Calculated properties

Within PBEsol0, a neutral As-on-P antisite (site 2 of 2) in Ga4NP2As in Pm (32-atom cell) (remark: doubtful) is found to have a calculated widest band gap in the vicinity of the Fermi level of 0.241 eV and a calculated energy gap between occupied and unoccupied states of 0.241 eV.
the (112̄0) AlCu₄Ag₂ surface in R3m, #160 (6.8 Å thick layer) was studied in optB88-vdW (remark: doubtful), where its near-Fermi-level density of states (DOS, window half-width ≈ 0.2 eV) equals 0.183 states/eV per atom.